{"formula": "S3 Se1 Sn1 W1", "sg": "P3m1", "xc": "r2SCAN", "density of states N(E) averaged over approximately EF ± 0.2 eV [states/eV per atom]": 0.200}
{"formula": "RhCu", "sg": "P63/mmc", "case": "on the lattice of CoCu", "xc": "r²SCAN+rVV10", "remark": "doubtful", "density of states N(E) averaged over approximately EF ± 0.2 eV [states/eV per atom]": 0.942, "spin polarisation of the electronic states near the Fermi level [%]": -31.42}